DFT results

* PtGeTe (P213), carriers: electrons: HSE06 with spin-orbit coupling where it matters, over all directions mean electron mass 0.95 electron masses
* radium lead titanium oxide Ra₂PbTiO₆ (P4mm): r2SCAN, without spin-orbit coupling, over all directions mean electron mass 0.44 electron masses